crystal & symmetry & system & experiment & theory & remark & result \\
\hline
La4Zn2O & I4/mmm & (001) surface plane, film 14.6 angstroms in thickness & - & hybrid DFT (HSE06) & - & calculated energy gap 0.0 eV \\
Cu4CaCdSi2Te8 & Amm2 & - & - & DFT (r2SCAN) & - & directional harmonic mean hole mass ⟨1/m_h*⟩⁻¹ 0.250 m_e; enthalpy of mixing ΔH_mix from the I-42m end members Cu2CaSiTe4 and Cu2CdSiTe4 9.136 meV per atom \\
Pd7Cu2 & P-31m & neutral Cu vacancy defect, 27-atom simulation cell & - & hybrid DFT (HSE06) & - & average DOS within approximately ±0.4 eV of the Fermi level 0.833 states/eV per atom \\
La8Sb2Te4SeS & C2/m & - & - & DFT (r2SCAN) & - & average DOS within approximately ±0.4 eV of the Fermi level 0.529 states/eV per atom; enthalpy of mixing ΔH_mix from the P2/m end members La4SbTe2Se and La4SbTe2S 0.532 meV per atom \\
chalcopyrite copper gallium telluride & I-42d & Ag incorporated on the Cu sublattice, with 25% silver & undoped CuGaTe2 (chalcopyrite, I-42d): band gap = 1.23 eV & GW (G0W0@PBE) & - & calculated largest gap near E_F 0.941 eV; calculated energy gap between occupied and unoccupied states 0.941 eV \\
copper(II) oxide & P42/mmc & Pb incorporated on the Cu sublattice, with 25% lead & - & DFT (r2SCAN) & - & average DOS within approximately ±0.4 eV of the Fermi level 0.409 states/eV per atom \\
IrSF & P3m1 & free-standing 2D crystal, 2-layer & - & HISS & doubtful & VBM depth below vacuum 6.4 eV \\
AlSiTe & R-3m & - & - & LDA+SOC & - & atomic volume 26 Å3/atom \\
La5YAg4 & P4/mmm & (101) surface plane, film 11.0 angstroms in thickness & - & r2SCAN+rVV10+SOC & - & average DOS within approximately ±0.2 eV of the Fermi level 1.113 states/eV per atom \\
Ti2MoPd & Fm-3m & (110) surface plane, film 6.6 angstroms in thickness & - & DFT (r2SCAN) & - & electron work function 4.5 eV \\
NiPbF6 & R-3 & (10-10) surface plane, film 6.0 angstroms in thickness & - & r2SCAN+rVV10 & - & maximum site-projected spin moment 1.745 μ_B \\
Pd7GaAs2 & I4/mmm & - & - & DFT (PBEsol) & without LO-TO splitting & ω_max(Γ) 248 cm⁻¹ \\
Sn6Ge5Si & P3m1 & Ga incorporated on the Sn sublattice (site 4 of 6), 1 out of 24 & - & r2SCAN+D3(BJ) & - & ΔE_sub -0.4 eV \\
BiSbV2O8 & I-4 & - & - & hybrid DFT (HSE06) & - & density 6.289 g/cm3; ⟨d_NN⟩ 1.826 Å; cell parameter a 5.075 Å; c-axis lattice parameter 11.49 Å; mean Bi–neighbor distance (8 nearest neighbors) 2.443 Å; mean Sb–neighbor distance (8 nearest neighbors) 2.406 Å \\
6R-tantalum(IV) sulfide & - & I incorporated on the S sublattice (site 1 of 4), with 25% iodine & - & vdW-DF-C09 & - & average DOS within approximately ±0.4 eV of the Fermi level 0.558 states/eV per atom \\
HfPdCuIn & F-43m & - & - & DFT (PBEsol) & - & atomic volume 17 Å3/atom \\